Calculated properties

r²SCAN gives AsBiCa₄O (I4mm, tetragonal) an elastic constant C11 of 111 GPa, an elastic constant C12 of 28.4 GPa, an elastic constant C13 of 25.0 GPa, an elastic constant C33 of 87.0 GPa, an elastic constant C44 of 34.3 GPa and an elastic constant C66 of 43.1 GPa.

r²SCAN predicts that Ge₁₂Ni₁₉ (C2, monoclinic) has an averaged Ni self-IFC of 136 N/m and an averaged Ge self-IFC of 151 N/m.

r2SCAN+rVV10 and r2SCAN predicts that Mo₂O₈Zr (P3̄m1, trigonal) has a dimensionless Fröhlich coupling strength for electrons of 2.50, a polaron binding energy for electrons of 191 meV, an e⁻ polaron eff. mass of 1.8 mₑ, an α_h of 4.72, an E_bind of the hole polaron of 377 meV and a ⟨ħω_LO⟩ of 75 meV.

r²SCAN predicts that O₁₄Rb₃V₅ (P31m, trigonal) has a largest linear electro-optic coefficient of 16.0 pm/V, a (n³r)_max of 117 pm/V and a maximum n³r/ε with ε along the applied field of 8.45 pm/V.